formula	case	method	remark	result
amorphous InGaZnO₄ slab bearing 6.9 OH per square nanometer of surface	band of the O-H stretch of OH bonded to Ga and In (one mode per cell) at the reacting site after the step O-H* + O-SiH2(NEt2)* → (O)2SiH2* + HNEt2 (earlier: SiH2(NEt2)2 binds at O-H and loses NEt2 as HNEt2), computational cell 1.2 nm² in area	rev-vdW-DF2	one small patch, and a learned potential made the glass; the product may have lower forms	d_avg of the bonds involved in the stretching mode 0.976 angstrom
α-cristobalite SiO₂(101) surface with 4.9 single silanol groups per nm²	band of the symmetric Ru-C stretch of C bonded to O and Ru (mixed with the skeletal bend at CH bonded to two C and Ru; skeletal bend at C bonded to O and Ru; one mode per cell) at the reacting site after the step Ru(chd)(CO)3 → Ru(chd)(CO)2* + CO (chd = 1,3-cyclohexadiene), computational cell 1.6 nm² in area	GGA-PBEsol	the product may have lower forms	d_avg of the bonds involved in the stretching mode 1.860 angstrom
Ru(0001) (clean)	band of the C-H stretch of CH3 bonded to N (the highest in wavenumber of 7 such; 2 modes per cell) at the reacting site after the step Ta(NMe2)5 → Ta(NMe2)4* + NMe2*, computational cell 1.0 nm² in area	GGA-PBEsol	another conformer than in r2SCAN+rVV10; the product may have lower forms	d_avg of the bonds involved in the stretching mode 1.101 angstrom
hydroxylated m-HfO₂(1̄11) surface (OH coverage: 2.3 nm⁻² terminal, 2.3 nm⁻² bridging)	band of the O-H stretch of hydrogen-bonded OH bonded to two Hf (the 2nd highest in wavenumber of 3 such; one mode per cell) at the reacting site after the step O-H* + TiCl4 → O-TiCl3* + HCl, computational cell 1.3 nm² in area	r²SCAN+rVV10	the product may have lower forms	d_avg of the bonds involved in the stretching mode 0.990 angstrom; Cartesian IFC between the bonded atoms in the bond direction 36.7 eV/Å²; H···O hydrogen bond distance 1.79 angstrom
adsorbate-free Si₀.₅Ge₀.₅(001)-2×1	band of the Si-H stretch of SiH bonded to two Ge and Si (one mode per cell) at the reacting site after the step Si2H6(g) → Si2H5* + H* (at the two atoms of one dimer (bare Si and bare Si)), computational cell 2.5 nm² in area	GGA-PBEsol	the product may have lower forms	d_avg of the bonds involved in the stretching mode 1.508 angstrom
β-Si₃N₄(0001) with NH₂ and NH coverages of 6.0 and 6.0 nm⁻²	band of the free N-H stretch of hydrogen-bonded NH2 bonded to Hf and Si (the higher in wavenumber of 2 such; one mode per cell) at the reacting site before the step N-H* + N-Hf(NH2)3* → (N)2Hf(NH2)2* + NH3 (earlier: HfCl4 binds at N-H and loses Cl as HCl, then NH3 replaces the grafted group's Cl with NH2, releasing HCl (three times)), computational cell 1.5 nm² in area	GGA-PBEsol	-	d_avg of the bonds involved in the stretching mode 1.021 angstrom
Co(0001) (clean)	band of the Co-O stretch of O bonded to three Co and Mo (mixed with the Mo-O stretch of O bonded to three Co and Mo; one mode per cell) at the reacting site after the step MoOCl4 → MoOCl3* + Cl*, computational cell 0.8 nm² in area	rev-vdW-DF2	the product may have lower forms	d_avg of the bonds involved in the stretching mode 2.012 angstrom
bare InP(110)	band of the symmetric C-H stretch of CH3 bonded to Si (3 modes per cell) at the reacting site after the step SiMe3(NMe2) → SiMe3* + NMe2*, 1.5 nm² cell	GGA-PBEsol	the product may have lower forms	d_avg of the bonds involved in the stretching mode 1.105 angstrom
TiN(111), with a full layer of O in the places of the next N, and H on one O in three	band of the symmetric Mo-O stretch of O bonded to Mo (one mode per cell) at the reacting site after the step O-H* + MoO2Cl2 → O-MoO2Cl* + HCl, 0.9 nm² cell	rev-vdW-DF2	an idealized termination; the product may have lower forms	d_avg of the bonds involved in the stretching mode 1.715 angstrom
clean Si(001)-2×1	band of the symmetric Si-H stretch of SiH2 bonded to Cl and Ge (one mode per cell) at the reacting site after the step SiH3Cl(g) → SiH2Cl* + H* (at neighbouring atoms of two dimers in one row (bare Si and bare Ge)), 2.4 nm² cell	GGA-PBEsol	the product may have lower forms	d_avg of the bonds involved in the stretching mode 1.497 angstrom
Ir(111), with a quarter layer of O in fcc hollows (2×2)	band of the symmetric Ir-O stretch of OH bonded to two Ir (one mode per cell) at the reacting site after the step Ru(EtCp)2 → C14H17Ru* + H* (Ru(EtCp)2 dissociates at a C-H bond of an ethyl's CH3), computational cell 1.0 nm² in area	rev-vdW-DF2	the product may have lower forms	d_avg of the bonds involved in the stretching mode 2.172 angstrom
hydroxyl-covered (0001) facet of hexagonal-phase La₂O₃ (10.0 OH/nm²)	band of the O-H stretch of OH bonded to Hf and La (one mode per cell) at the reacting site after the step O-HfCl3* + H2O → O-HfCl2(OH)* + HCl (earlier: HfCl4 binds at O-H and loses Cl as HCl), computational cell 1.2 nm² in area	rev-vdW-DF2	one of several forms of this termination; the product may have lower forms	d_avg of the bonds involved in the stretching mode 0.972 angstrom